First-principles data

[ωB97M-V//ωB97X-D3(BJ)] the gas-phase dissociation B(vinyl)2⁺ → B(vinyl)⁺ + C2H3 (remark: not checked against measurements): dissociation energy D_0 = 6.39 eV
[ωB97M-V//ωB97X-D3(BJ)] gas-phase dissociation Ir(allyl)(CO)2⁺ → Ir(CO)2 + allyl⁺ (remark: not checked against measurements): dissociation energy D_0 = 3.53 eV
[ωB97M-V//ωB97X-D3(BJ)] gas-phase release of a singly charged oxygen cation from CrO₂(NH₂)₂⁺ to form CrO(NH₂)₂ (remark: not checked against measurements; unsure, as CCSD(T) disagrees; the double hybrid and the other functionals disagree; spin-contaminated): dissociation energy D_0 = 8.84 eV
[ωB97M-V//ωB97X-D3(BJ)] gas-phase cleavage of CF₃OCHF₂⁺ into CF₃O and CHF₂ with charge retention on CHF₂, parent molecule: difluoromethyl trifluoromethyl ether (remark: not checked against measurements; the ion is at best metastable): dissociation energy D_0 = 0.53 eV
[ωB97M-V//ωB97X-D3(BJ)] gas-phase dissociation HfCl3(StBu)⁻ → HfCl2(StBu) + Cl⁻ (remark: not checked against measurements): dissociation energy D_0 = 2.83 eV
[ωB97M-V//ωB97X-D3(BJ)] gas-phase dissociation Ru(EtCp)(CO)2⁺ (rearranged) → Ru(CO)2⁺ + EtCp (remark: not checked against measurements): dissociation energy D_0 = 4.85 eV
[ωB97M-V//ωB97X-D3(BJ)] the gas-phase dissociation ZrCl3(OSiMe3)⁻ → ZrCl2(OSiMe3) + Cl⁻ (remark: not checked against measurements): dissociation energy D_0 = 2.57 eV
[ωB97M-V//ωB97X-D3(BJ)] F loss from SiF₂(OH)₂⁺ to give SiF(OH)₂⁺ in the gas phase (remark: not checked against measurements): dissociation energy D_0 = 2.41 eV
[ωB97M-V//ωB97X-D3(BJ)] bond cleavage in isolated ZrF(OH)⁻ giving ZrF⁻ + OH (remark: not checked against measurements): dissociation energy D_0 = 5.49 eV
[ωB97M-V//ωB97X-D3(BJ)] gas-phase dissociation CrO2Me2⁻ → CrO2Me + CH3⁻ (remark: not checked against measurements; unsure, as CCSD(T) disagrees; the double hybrid and the other functionals disagree): dissociation energy D_0 = 4.96 eV
[ωB97M-V//ωB97X-D3(BJ)] the gas-phase dissociation SiI(NMe2)⁻ → Si(NMe2)⁻ + I (remark: not checked against measurements; a ground state's spin is unsure): dissociation energy D_0 = 3.58 eV
[ωB97M-V//ωB97X-D3(BJ)] reaction NbF⁺(g) → Nb⁺(g) + F(g) (remark: not checked against measurements; an atom's spin-orbit lowering may be too small): dissociation energy D_0 = 5.26 eV
[ωB97M-V//ωB97X-D3(BJ)] F loss from BFI⁺ to give BI⁺ in the gas phase (remark: not checked against measurements): dissociation energy D_0 = 7.57 eV
[ωB97M-V//ωB97X-D3(BJ)] the gas-phase dissociation TeO2⁺ → TeO⁺ + O (remark: not checked against measurements): dissociation energy D_0 = 2.20 eV
[ωB97M-V//ωB97X-D3(BJ)] gas-phase dissociation C2H5I⁻ (in loosely held pieces) → CH2I + CH3⁻, parent molecule: iodoethane (remark: not checked against measurements): dissociation energy D_0 = 4.58 eV
[ωB97M-V//ωB97X-D3(BJ)] gas-phase dissociation V(NMe2)4⁺ → V(NMe2)3 + NMe2⁺ (remark: not checked against measurements; a ground state's spin is unsure; the ion is taken intact, though it has a lower isomer): dissociation energy D_0 = 5.59 eV
[ωB97M-V//ωB97X-D3(BJ)] gas-phase dissociation Zr(vinyl)(OMe)3⁺ → Zr(OMe)3⁺ + C2H3 (remark: not checked against measurements): dissociation energy D_0 = 1.30 eV
[ωB97M-V//ωB97X-D3(BJ)] the gas-phase dissociation InMe(NCO)⁺ → In(NCO) + CH3⁺ (remark: not checked against measurements): dissociation energy D_0 = 3.47 eV
[ωB97M-V//ωB97X-D3(BJ)] gas-phase dissociation SiH2(CF3)⁺ (rearranged) → SiH2 + CF3⁺ (remark: not checked against measurements): dissociation energy D_0 = 4.88 eV
[ωB97M-V//ωB97X-D3(BJ)] gas-phase dissociation AlH2(SMe)⁺ → AlH2 + SMe⁺ (remark: not checked against measurements): dissociation energy D_0 = 4.13 eV
[ωB97M-V//ωB97X-D3(BJ)] unimolecular decomposition RhClBr₂⁻ → Cl⁻ + RhBr₂ in vacuum (remark: not checked against measurements; a ground state's spin is unsure): dissociation energy D_0 = 2.72 eV
[ωB97M-V//ωB97X-D3(BJ)] unimolecular decomposition RhOF₂⁻ → F⁻ + RhOF in vacuum (remark: not checked against measurements): dissociation energy D_0 = 3.10 eV
[ωB97M-V//ωB97X-D3(BJ)] gas-phase dissociation GaCl2(OiPr)⁻ → GaCl(OiPr) + Cl⁻ (remark: not checked against measurements): dissociation energy D_0 = 2.15 eV
[ωB97M-V//ωB97X-D3(BJ)] the gas-phase dissociation Ti(NH2)(NMe2)⁺ → Ti(NH2)⁺ + NMe2 (remark: not checked against measurements; unsure, as CCSD(T) disagrees): dissociation energy D_0 = 3.64 eV
[ωB97M-V//ωB97X-D3(BJ)] gas-phase dissociation InMe2I⁺ → InMe2 + I⁺ (remark: not checked against measurements): dissociation energy D_0 = 5.01 eV
[ωB97M-V//ωB97X-D3(BJ)] unimolecular decomposition MoF₄Cl⁻ → Cl⁻ + MoF₄ in vacuum (remark: not checked against measurements): dissociation energy D_0 = 2.68 eV
[ωB97M-V//ωB97X-D3(BJ)] O loss from WO₂Br₂⁺ to give WOBr₂⁺ in the gas phase (remark: not checked against measurements): dissociation energy D_0 = 4.14 eV
[ωB97M-V//ωB97X-D3(BJ)] gas-phase dissociation ZnCl(Me-amd)⁺ → Zn(Me-amd)⁺ + Cl, Me-amd: N,N'-dimethylacetamidinato (remark: not checked against measurements): dissociation energy D_0 = 3.41 eV
[ωB97M-V//ωB97X-D3(BJ)] gas-phase release of a singly charged chlorine cation from IrClBr₂⁺ to form IrBr₂ (remark: not checked against measurements; a ground state's spin is unsure): dissociation energy D_0 = 5.97 eV
[ωB97M-V//ωB97X-D3(BJ)] gas-phase dissociation Hf(NH2)2(NMe2)2⁺ → Hf(NH2)(NMe2)2 + NH2⁺ (remark: not checked against measurements): dissociation energy D_0 = 8.67 eV
[ωB97M-V//ωB97X-D3(BJ)] the gas-phase dissociation TaCl4Br⁻ → TaCl3Br⁻ + Cl (remark: not checked against measurements; a ground state's spin is unsure): dissociation energy D_0 = 4.26 eV
[ωB97M-V//ωB97X-D3(BJ)] unimolecular decomposition SeHF⁻ → F⁻ + SeH in vacuum (remark: not checked against measurements): dissociation energy D_0 = 1.04 eV